{"compound": "adsorbed Co(CH2CHCH2)(CO)2 on Co/Si-terminated CoSi2(110)", "method": "rev-vdW-DF2", "smallest bond length between Co of the adsorbate and Si of the surface [Å]": 2.24, "shortest Co_ads–Co_surf distance [Å]": 2.50, "smallest bond length between C of the adsorbate and Si of the surface [Å]": 1.95, "smallest bond length between C of the adsorbate and Co of the surface [Å]": 2.00, "longest Co–C bond in the adsorbed species [Å]": 2.23, "longest C-C bond length in the adsorbate [Å]": 1.51}